Formula & Space group & Case & Functional & Remark & Result \\
\hline
Ta4CoP & P4/mcc & - & DFT (r2SCAN) & - & density of states within about 0.4 eV of the Fermi level 0.644 states/eV per atom \\
Ni$_2$Ta$_3$ & I4/mmm & neutral Ta-on-Ni antisite defect (TaNi), 25-atom cell & hybrid DFT (HSE06) & - & density of states within about 0.4 eV of the Fermi level 0.631 states/eV per atom \\
SnPt$_2$Sr$_5$ & Fmmm & - & HSE12s & - & density of states within about 0.4 eV of the Fermi level 0.499 states/eV per atom \\
Al$_{15}$Mg$_8$Ge & C2 & - & DFT (PBEsol) & - & density of states within about 0.4 eV of the Fermi level 0.429 states/eV per atom \\
ScYSe$_2$ & P4/mmm & Te incorporated on the Se sublattice (TeSe) (next to 2 Sc and 4 Y), 1 in 16 & DFT-LDA & - & density of states within about 0.4 eV of the Fermi level 0.628 states/eV per atom \\
GaIr$_3$Sc$_2$ & P$\bar{3}$m1 & Zn incorporated on the Ga sublattice (ZnGa), 1 in 6 & HISS & - & density of states within about 0.4 eV of the Fermi level 0.133 states/eV per atom \\
Pt$_5$TiP & P4/mmm & Zr incorporated on the Ti sublattice (ZrTi), 1 in 4 & DFT-LDA & - & density of states within about 0.4 eV of the Fermi level 0.583 states/eV per atom \\
ScYMg$_{14}$ & P4/mmm & - & DFT (r2SCAN) & - & density of states within about 0.4 eV of the Fermi level 0.482 states/eV per atom \\
CoTa$_2$Ti$_2$ & I4/mmm & neutral Ti-on-Co antisite defect (TiCo), 25-atom cell & DFT (r2SCAN) & doubtful: the average over energy may be far from the value at the Fermi level itself, and can even change the other way & density of states within about 0.4 eV of the Fermi level 1.083 states/eV per atom \\
PdTa & P4/nmm & W incorporated on the Pd sublattice (WPd), 6.25% W & hybrid DFT (HSE06) & - & density of states within about 0.4 eV of the Fermi level 0.402 states/eV per atom \\
Hf5ZrMnZn5 & Imm2 & - & DFT (r2SCAN) & - & density of states within about 0.4 eV of the Fermi level 0.444 states/eV per atom; energy of mixing from Zr6MnZn5 and Hf6MnZn5 in the Immm structure 2.684 meV/atom \\
Ga$_2$TiHf & P4/mmm & - & hybrid DFT (HSE06) & - & density of states within about 0.4 eV of the Fermi level 0.476 states/eV per atom \\
ZrCuSi & Pnma & - & DFT (PBEsol) & - & density of states within about 0.4 eV of the Fermi level 0.446 states/eV per atom \\
Ti$_3$HfAs$_2$P$_2$ & P3m1 & - & DFT-LDA & - & density of states within about 0.4 eV of the Fermi level 0.394 states/eV per atom \\
Cr$_2$WV & P4/mmm & Bi incorporated on the W sublattice (Bi$_\text{W}$), 1 in 8 & hybrid DFT (HSE06) & - & density of states within about 0.4 eV of the Fermi level 0.585 states/eV per atom \\
omega-titanium & - & Pd at a substitutional site (PdTi) (11-fold site), 1 in 36 & DFT (r2SCAN) & - & density of states within about 0.4 eV of the Fermi level 1.090 states/eV per atom \\
TiHf$_2$SSe$_5$ & P3m1 & - & rVV10 & - & density of states within about 0.4 eV of the Fermi level 0.211 states/eV per atom \\
MoWC$_2$ & Imm2 & S incorporated on the C sublattice (SC) (next to 4 Mo and 2 W), 1 in 16 & DFT (r2SCAN) & - & density of states within about 0.4 eV of the Fermi level 0.165 states/eV per atom \\
W2N3 & - & O substituting for N (3-fold site) in a sheet, 1 in 21 & DFT (r2SCAN) & - & density of states within about 0.4 eV of the Fermi level 0.300 states/eV per atom \\
W5GeSi9 & I4mm & Nb substituting for W (site 1 of 5), 5% Nb & hybrid DFT (HSE06) & - & density of states within about 0.4 eV of the Fermi level 0.105 states/eV per atom \\
MgRhIn2 & Cmcm & neutral In vacancy, 24-atom cell & BEEF-vdW & - & density of states within about 0.4 eV of the Fermi level 0.403 states/eV per atom \\
Ni$_{15}$Fe$_4$Mn & P4/mmm & Cu incorporated on the Fe sublattice (CuFe) (site 2 of 2), 12.5% Cu & DFT (PBEsol) & - & density of states within about 0.4 eV of the Fermi level 0.860 states/eV per atom; spin polarisation near the Fermi level -39.49 %; net spin moment of the cell 44.63 μB; largest spin moment on one atom 3.184 μB \\
Sc$_4$CNSe$_2$ & P2/m & vanadium incorporated on the Sc sublattice (next to 2 C and 1 N), 1 in 16 & DFT (PBEsol) & - & density of states within about 0.4 eV of the Fermi level 0.309 states/eV per atom; spin polarisation near the Fermi level -2.17 %; net spin moment of the cell 0.535 μB; largest spin moment on one atom 0.502 μB \\
Pd$_4$ScLa$_2$Sb$_3$ & P$\bar{4}$m2 & Ag incorporated on the Pd sublattice (AgPd) (site 2 of 3), 6.25% Ag & DFT (r2SCAN) & - & density of states within about 0.4 eV of the Fermi level 0.471 states/eV per atom \\